Task: estimate the RPBE result for the (201) surface of tetragonal La2Pd2Pb (No. 127).
Answer: adsorption energy of C by RPBE 3.20 eV, adsorption energy of CH3 by RPBE 0.68 eV and adsorption energy of C less that of CH3 by RPBE 2.51 eV

Task: estimate the RPBE result for the (001) surface of tetragonal ordered Ni3Ge0.5Si0.5 (No. 123).
Answer: adsorption energy of C by RPBE 0.75 eV, adsorption energy of O by RPBE -0.35 eV and adsorption energy of C less that of O by RPBE 1.10 eV

Q: What does RPBE give for the (100) surface of cubic PdSnTe (No. 198) (slab: large)?
A: The adsorption energy of C by RPBE is 4.63 eV, the adsorption energy of CH3 by RPBE is 0.83 eV and the adsorption energy of C less that of CH3 by RPBE is 3.80 eV.

Task: estimate the RPBE result for the (010) surface of orthorhombic Co6GaAlB6 (No. 63) (slab: large).
Answer: adsorption energy of C by RPBE 2.44 eV, adsorption energy of O by RPBE -0.93 eV and adsorption energy of C less that of O by RPBE 3.37 eV

Q: What does RPBE give for the (113) surface of tetragonal Ir3Pt19Cu2Si12 (No. 111)?
A: The adsorption energy of C by RPBE is 3.10 eV.

Q: What does RPBE give for the (100) surface of PdAs2 (Pa-3) (slab: large)?
A: The adsorption energy of C by RPBE is 3.78 eV, the adsorption energy of CH3 by RPBE is 0.53 eV and the adsorption energy of C less that of CH3 by RPBE is 3.25 eV.

Task: estimate the RPBE result for the (0001) surface of Pt10Au5B2 (P31m) (slab: large).
Answer: adsorption energy of C by RPBE 3.28 eV, adsorption energy of CH3 by RPBE 0.69 eV and adsorption energy of C less that of CH3 by RPBE 2.58 eV

Q: What does RPBE give for the (111) surface of cubic Ni7Si (No. 225)?
A: The adsorption energy of C by RPBE is 2.33 eV.

Q: What does RPBE give for the (0001) surface of trigonal MoGaAl (No. 153)?
A: The adsorption energy of C by RPBE is 2.08 eV.

Q: What does RPBE give for the (001) surface of orthorhombic Ho2CoGe6 (No. 64)?
A: The adsorption energy of C by RPBE is 3.42 eV, the adsorption energy of CH3 by RPBE is 0.29 eV and the adsorption energy of C less that of CH3 by RPBE is 3.13 eV.

Q: What does RPBE give for the (010) surface of orthorhombic LaPtGa2 (No. 63) (slab: large)?
A: The adsorption energy of C by RPBE is 2.98 eV, the adsorption energy of CO by RPBE is -0.81 eV and the adsorption energy of C less that of CO by RPBE is 3.79 eV.

Task: estimate the RPBE result for the (010) surface of Pd13Be11Ga2 (Immm).
Answer: adsorption energy of C by RPBE 4.53 eV, adsorption energy of CH3 by RPBE 0.90 eV and adsorption energy of C less that of CH3 by RPBE 3.63 eV

Task: estimate the RPBE result for the (0001) surface of trigonal Co4Ni4IrCu3 (No. 164).
Answer: adsorption energy of C by RPBE 2.54 eV

Q: What does RPBE give for triclinic Zr7N8 (No. 2)?
A: The adsorption energy of C by RPBE is 3.00 eV.

Q: What does RPBE give for the (01-12) surface of SrO (R-3m)?
A: The adsorption energy of C by RPBE is 4.32 eV.

Q: What does RPBE give for the (10-1) surface of V2S3 (P21/m)?
A: The adsorption energy of C by RPBE is 3.39 eV.

Task: estimate the RPBE result for the (110) surface of CsCl-type PdBe.
Answer: adsorption energy of C by RPBE 2.68 eV, adsorption energy of CH3 by RPBE 0.85 eV and adsorption energy of C less that of CH3 by RPBE 1.82 eV

Task: estimate the RPBE result for the (100) surface of orthorhombic CoSn2Ge (No. 64).
Answer: adsorption energy of C by RPBE 3.96 eV, adsorption energy of CH3 by RPBE 1.04 eV and adsorption energy of C less that of CH3 by RPBE 2.92 eV

Q: What does RPBE give for the (11-21) surface of hexagonal DyPdIn (No. 189)?
A: The adsorption energy of C by RPBE is 3.03 eV.

Q: What does RPBE give for the (111) surface of cubic Pd6Zn2B (No. 225) (slab: large)?
A: The adsorption energy of C by RPBE is 3.48 eV, the adsorption energy of CH3 by RPBE is 0.83 eV and the adsorption energy of C less that of CH3 by RPBE is 2.65 eV.

Task: estimate the RPBE result for the (101) surface of tetragonal SrRhAsF (No. 129).
Answer: adsorption energy of C by RPBE 3.27 eV, adsorption energy of CH3 by RPBE 0.73 eV and adsorption energy of C less that of CH3 by RPBE 2.54 eV

Task: estimate the RPBE result for the (001) surface of orthorhombic CrNi23Sn8 (No. 38).
Answer: adsorption energy of C by RPBE 1.71 eV, adsorption energy of O by RPBE -0.23 eV and adsorption energy of C less that of O by RPBE 1.93 eV

Task: estimate the RPBE result for the (111) surface of tetragonal IrPt4Cu9Ga2 (No. 139).
Answer: adsorption energy of C by RPBE 1.93 eV

Task: estimate the RPBE result for the (111) surface of cubic ErCu4Ag (No. 216).
Answer: adsorption energy of C by RPBE 3.26 eV